Calculated properties

DFT-PBEsol predicts that Ba2NiO2F2 (space group I4/mmm) has a net spin moment of 0.16 Bohr magnetons per atom. DFT-PBEsol predicts that KV2S2O (space group P4/mmm) (+1.6% biaxial strain in the (001) plane, other dimensions held) has a net spin moment of 0.00 Bohr magnetons per atom. AM05 gives Ga₄Fe₃Mn (space group No. 123) a net spin moment of 0.47 Bohr magnetons per atom. DFT (r2SCAN) predicts that Al₂NiRh₄Cr (space group No. 123) has a net spin moment of 0.63 Bohr magnetons per atom. mBEEF gives Ag₂Au₅Fe (space group No. 139) a net spin moment of 0.42 Bohr magnetons per atom. hybrid DFT (HSE06) gives Pd₉Fe₇ (space group No. 139) (remark: not the ground state) a net spin moment of 0.26 Bohr magnetons per atom. DFT (r2SCAN) gives Pd₄NiRh (space group No. 38) a net spin moment of 0.65 Bohr magnetons per atom. DFT (LDA) gives Al₄AuCo₃ (space group No. 156) a net spin moment of 0.40 Bohr magnetons per atom. DFT (r2SCAN) predicts that CuUKS₃ (space group No. 63) (+1.5% [001] uniaxial strain, lateral dimensions fixed) has a net spin moment of 0.33 Bohr magnetons per atom. SCAN gives Mn₂Al₂BaO₈ (space group No. 147) a net spin moment of 0.46 Bohr magnetons per atom. DFT (r2SCAN) gives NbNi5Pd3 (space group Imm2) (on the lattice of NbPd3Au5) a net spin moment of 0.32 Bohr magnetons per atom. WC predicts that Al₃Fe₅ (space group No. 65) (+1.5% [001] uniaxial strain, lateral dimensions fixed) has a net spin moment of 0.41 Bohr magnetons per atom. DFT (r2SCAN) gives Al₃Co₂Fe₇ (space group No. 12) a net spin moment of 1.57 Bohr magnetons per atom. BEEF-vdW gives Li₃Pt₄Mn (space group No. 47) a net spin moment of 0.55 Bohr magnetons per atom. DFT (r2SCAN) gives CuGeF₄ (space group No. 15) (external pressure of 9 GPa) a net spin moment of 0.17 Bohr magnetons per atom. hybrid DFT (HSE06) predicts that AlCuF₆ (space group No. 147) ((0001) plane strained biaxially by -1.6%) (remark: doubtful) has a net spin moment of 0.08 Bohr magnetons per atom. MVS predicts that L12 Co₃Ti (+3% biaxial (110) strain at constant perpendicular cell length) (remark: doubtful) has a net spin moment of 0.70 Bohr magnetons per atom. DFT (LDA) gives VTi2Pt2S10 (space group P-3m1) (on the lattice of VSn2Pt2S10) a net spin moment of 0.07 Bohr magnetons per atom. LDA (VWN) predicts that Mn₃Ge (space group No. 223) (remark: doubtful) has a net spin moment of 0.38 Bohr magnetons per atom. In the lab, Mn3Ge (D0_22, I4/mmm) shows a saturation moment per atom of 0.23 μB (298 K, composition Mn3.4Ge). BLYP predicts that Cu₇Co₂ (space group No. 162) has a net spin moment of 0.31 Bohr magnetons per atom. vdW-DF2 gives Sc5Co4Ga (space group P4/mmm) a net spin moment of 0.13 Bohr magnetons per atom. hybrid DFT (HSE06) predicts that HoAgRb₂F₆ (space group No. 123) has a net spin moment of 0.40 Bohr magnetons per atom. DFT-PBEsol gives MnScGe (space group No. 139) a net spin moment of 0.53 Bohr magnetons per atom. DFT-PBEsol gives Bi₂Cr₂Ra (space group No. 139) (external pressure of 0.5 GPa) a net spin moment of 0.00 Bohr magnetons per atom. DFT (r2SCAN) predicts that MgTi3Co4 (space group R-3m) (remark: doubtful) has a net spin moment of 0.25 Bohr magnetons per atom. DFT-PBEsol predicts that Fe₂Sr₃O₄Cl₂ (space group No. 139) has a net spin moment of 0.58 Bohr magnetons per atom. DFT-PBEsol gives TbNaO₂ (space group No. 141) a net spin moment of 1.50 Bohr magnetons per atom. rVV10 gives C₁₀H₂₄N₂NiO₆ (space group No. 5) (external pressure of 2 GPa) a net spin moment of 0.05 Bohr magnetons per atom. SCAN gives V₆ON₅ (space group No. 139) (in the unit cell of Nb₆ON₅) a net spin moment of 0.49 Bohr magnetons per atom. DFT-PBEsol predicts that NiPtFeMn (space group No. 99) (external pressure of 3 GPa) (remark: not the ground state) has a net spin moment of 1.89 Bohr magnetons per atom. DFT-PBEsol predicts that NiFe₂B (space group No. 62) (sheared by +1.5% between the [001] and [100] axes) has a net spin moment of 0.96 Bohr magnetons per atom. DFT-PBEsol gives AgCr₂Se₄ (space group No. 227) (moments aligned in the same direction) a net spin moment of 0.75 Bohr magnetons per atom.